{"compound": "GaSeCl", "space_group": "Pmn21", "method": "HSE06+D3", "calculated E_gap [eV]": 3.88}